First-principles data

HfSn2S5Se in P3m1; r²SCAN+D3(BJ)+SOC; harmonic mean of the directional hole effective masses 0.522 m_e
tetragonal ordered Mg0.8Zn0.2S in No. 87; r²SCAN+D3(BJ) (remark: doubtful); harmonic mean of the directional hole effective masses 0.734 m_e
KIrS2 in P-3m1; TM; harmonic mean of the directional hole effective masses 0.963 m_e
orthorhombic Mg2SrSi2O7 in No. 44; PBEsol+U (remark: doubtful); harmonic mean of the directional hole effective masses 3.338 m_e
tetragonal ordered KLiSe0.5Te0.5 in No. 99; DFT (PBEsol); harmonic mean of the directional hole effective masses 0.862 m_e; Voigt–Reuss–Hill shear modulus 14.34 GPa; isotropic Young's modulus in the Voigt–Reuss–Hill (VRH) scheme 35.73 GPa; elastic stiffness c11 46.89 GPa; elastic stiffness c12 8.86 GPa
rhombohedral SnCa3Sr3S8 in No. 166; DFT-LDA; harmonic mean of the directional hole effective masses 0.538 m_e
Ga4AlN5 in R3m; r²SCAN+rVV10; harmonic mean of the directional hole effective masses 0.482 m_e
tetragonal PtTiO4 in No. 109; vdW-DF-C09; harmonic mean of the directional hole effective masses 1.364 m_e
monoclinic Y2B2O4SeS in No. 8; DFT-LDA (remark: doubtful); harmonic mean of the directional hole effective masses 0.746 m_e
rhombohedral BiOsBa2O6 in No. 148; r2SCAN meta-GGA (remark: not the ground state; doubtful); harmonic mean of the directional hole effective masses 2.057 m_e
tetragonal ZnAu2Cl4 in No. 82; WC; harmonic mean of the directional hole effective masses 1.898 m_e
rhombohedral TaScSr2O6 in No. 148; r2SCAN meta-GGA; harmonic mean of the directional hole effective masses 3.209 m_e
monoclinic Bi3AgO6 in No. 10; r2SCAN meta-GGA (remark: doubtful); harmonic mean of the directional hole effective masses 2.785 m_e
orthorhombic GaAgC4P2N2 in No. 35; DFT (PBEsol); harmonic mean of the directional hole effective masses 1.934 m_e
tetragonal ordered Cd0.8Zn0.2Se0.2Te0.8 in No. 119; PBEsol+D3(BJ); harmonic mean of the directional hole effective masses 0.151 m_e
tetragonal CuLi2KO2 in No. 139; r2SCAN meta-GGA (remark: doubtful); harmonic mean of the directional hole effective masses 2.339 m_e